{"formula": "cadmium selenate", "sg": "Cmcm, orthorhombic", "case": "constrained to the MgSeO4 lattice", "xc": "DFT-PBE", "remark": "without LO-TO splitting", "top optical phonon [cm-1]": 923}